Within HSE06 on r2SCAN geometries, a Ga atom (neighbours O at 1.88, 1.90, 1.90 and 1.99 Å; nearest metal Ga at 2.76 Å; 2.0 Å from the defect) at an O vacancy (charge +1; the missing O was bonded to 3 Ga; nearest metals Ga at 1.7 Å, Ga at 2.0 Å, Ga at 2.8 Å, Ga at 3.1 Å and Ga at 3.4 Å) in amorphous Ga2O3 (remark: not checked against measurements; a learned potential made the glass; it may ionize in a larger cell; this method's Ga and In couplings were 30 to 70% too small in two measured radicals; the isotropic part lacks core polarization; this form is never the stable one in HSE06) is found to have an isotropic ⁶⁹Ga hyperfine interaction A_iso of 1166 MHz, a smallest-magnitude principal component of the ⁶⁹Ga HFC tensor of 1134 MHz, an intermediate-magnitude principal value of the ⁶⁹Ga hyperfine tensor of 1139 MHz and a principal ⁶⁹Ga HFCC (largest in magnitude) of 1226 MHz. Within HSE06 on r2SCAN geometries, a Ga atom (neighbours O at 1.85, 1.88, 1.88 and 1.94 Å; nearest metal Ga at 2.89 Å; 2.43 Å from the defect) at interstitial H (charge 0; as H on metal; nearest metals Zn at 1.8 Å, Ga at 2.4 Å, Ga at 2.6 Å, Ga at 3.1 Å and Ga at 3.3 Å) in a-InGaZnO (In:Ga:Zn = 1:3:2) (remark: a learned potential made the glass; this method's Ga and In couplings were 30 to 70% too small in two measured radicals; the isotropic part lacks core polarization; this form is never the stable one in HSE06) is found to have an isotropic ⁶⁹Ga hyperfine interaction A_iso of -41.4 MHz, a smallest-magnitude principal component of the ⁶⁹Ga HFC tensor of -37.5 MHz, an intermediate-magnitude principal value of the ⁶⁹Ga hyperfine tensor of -43.2 MHz and a principal ⁶⁹Ga HFCC (largest in magnitude) of -43.6 MHz. A Ga atom (neighbours O at 1.83, 1.87, 1.88 and 1.88 Å; nearest metal Ga at 2.92 Å; 4.43 Å from the defect) at an O vacancy (charge +1; the missing O was bonded to 2 In and 1 Zn; nearest metals In at 1.9 Å, In at 1.9 Å, Zn at 2.9 Å, Zn at 3.4 Å and Ga at 3.6 Å) in amorphous form of InGaZnO4 was studied in r2SCAN (remark: not checked against measurements; a learned potential made the glass; this method's Ga and In couplings were 30 to 70% too small in two measured radicals; the isotropic part lacks core polarization; this form is never the stable one in HSE06), where its isotropic ⁶⁹Ga hyperfine interaction A_iso equals 23.2 MHz, its smallest-magnitude principal component of the ⁶⁹Ga HFC tensor equals 20.4 MHz, its intermediate-magnitude principal value of the ⁶⁹Ga hyperfine tensor equals 21.0 MHz and its principal ⁶⁹Ga HFCC (largest in magnitude) equals 28.3 MHz. Within LAK on r2SCAN geometries, a Ga atom (neighbours O at 1.82, 1.86, 1.99 and 2.03 Å; nearest metal Ga at 2.81 Å; 1.82 Å from the defect) at an O vacancy (charge +1; the missing O was bonded to 3 Ga; nearest metals Ga at 1.6 Å, Ga at 1.8 Å, Ga at 2.1 Å, Ga at 3.2 Å and Ga at 3.9 Å) in amorphous In-Ga oxide (In:Ga = 1:5) (remark: not checked against measurements; a learned potential made the glass; the isotropic part lacks core polarization; this form is never the stable one in HSE06) is found to have an isotropic ⁶⁹Ga hyperfine interaction A_iso of 604 MHz, a smallest-magnitude principal component of the ⁶⁹Ga HFC tensor of 563 MHz, an intermediate-magnitude principal value of the ⁶⁹Ga hyperfine tensor of 564 MHz and a principal ⁶⁹Ga HFCC (largest in magnitude) of 683 MHz. Within HSE06 on r2SCAN geometries, a Ga atom (neighbours O at 1.83, 1.90, 2.06 and 2.10 Å; nearest metal Ga at 2.76 Å; 1.48 Å from the defect) with the most spin in its sphere at an O vacancy (charge +1; the missing O was bonded to 3 Ga; nearest metals Ga at 1.5 Å, Ga at 1.9 Å, Ga at 2.2 Å, Ga at 3.2 Å and Ga at 3.6 Å) in amorphous gallium zinc oxide with an atomic Ga:Zn ratio of 5:1 (remark: not checked against measurements; a learned potential made the glass; this method's Ga and In couplings were 30 to 70% too small in two measured radicals; the isotropic part lacks core polarization; this form is never the stable one in HSE06) is found to have an isotropic ⁶⁹Ga hyperfine interaction A_iso of 1527 MHz, a smallest-magnitude principal component of the ⁶⁹Ga HFC tensor of 1476 MHz, an intermediate-magnitude principal value of the ⁶⁹Ga hyperfine tensor of 1479 MHz and a principal ⁶⁹Ga HFCC (largest in magnitude) of 1625 MHz.